DFT results

Ba2HfFeO6 (Fm-3m), N substituting for O, 1 in 18
functional: HSE12s
net spin moment of the cell: 7 μB
largest spin moment on one atom: 2.046 μB

orthorhombic MnGaAlO$_{4}$ (Cmcm, No. 63), neutral Al vacancy (V$_{\mathrm{Al}}$), 28-atom host supercell
functional: r2SCAN+rVV10
remark: not the ground state
net spin moment of the cell: 17 μB
largest spin moment on one atom: 3.832 μB

hexagonal perovskite Ba$_{5}$Nb$_{4}$O$_{15}$, Co substituting for Nb (Co$_{\mathrm{Nb}}$) (3-fold site), 1-in-4 replacement
functional: r²SCAN
net spin moment of the cell: 4 μB
largest spin moment on one atom: 2.460 μB

B-Ta2O5 (C2/c), Zn substituting for Ta, 1 in 12
functional: r²SCAN
remark: doubtful: two programs disagree under PBEsol
net spin moment of the cell: 3 μB

rhombohedral La$_{2}$FeAlO$_{6}$ (R$\bar{3}$, No. 148), neutral antisite Fe on the Al sublattice (Fe$_{\mathrm{Al}}$), 40-atom host supercell
functional: r²SCAN
remark: not the ground state
net spin moment of the cell: 25 μB
largest spin moment on one atom: 4.059 μB

trigonal Cd$_{6}$STe$_{5}$ (P3m1, No. 156), neutral Cd vacancy (V$_{\mathrm{Cd}}$) (site 1 of 6), 36-atom host supercell
functional: GGA-PBEsol
remark: doubtful: the moment doesn't fit the electron count, so bands are partly filled on this k-mesh
net spin moment of the cell: 0.579 μB
largest spin moment on one atom: 0.062 μB

orthorhombic Mn$_{3}$ZnF$_{8}$ (C222, No. 21), neutral F vacancy (V$_{\mathrm{F}}$) (site 3 of 3), 36-atom host supercell
functional: PBEsol+U
remark: not the ground state
net spin moment of the cell: 44 μB
largest spin moment on one atom: 4.718 μB

Li4Cl3Br (Pm-3m), Mg substituting for Li (next to 6 Cl), 1 in 32
functional: GGA-PBEsol
net spin moment of the cell: 0.997 μB
largest spin moment on one atom: 0.192 μB
median energy of the optical transitions: 9.091 eV

FeIr7 (I4/mmm), Ru substituting for Fe, 1 in 4
functional: LDA
remark: doubtful
net spin moment of the cell: 2.435 μB

orthorhombic In$_{3}$AlN$_{2}$P$_{2}$ (Amm2, No. 38), neutral P vacancy (V$_{\mathrm{P}}$), 32-atom host supercell
functional: GGA-PBEsol
remark: doubtful: the moment doesn't fit the electron count, so bands are partly filled on this k-mesh
net spin moment of the cell: 0.546 μB
largest spin moment on one atom: 0.038 μB

LiNbO3-type ZnGeO3 (R3c), Au substituting for Zn, 1 in 8
functional: GGA-PBEsol
net spin moment of the cell: 1 μB
largest spin moment on one atom: 0.470 μB

CuBC4N4 (P-43m), Zn substituting for B, 1 in 4
functional: LDA
net spin moment of the cell: 1 μB
largest spin moment on one atom: 0.195 μB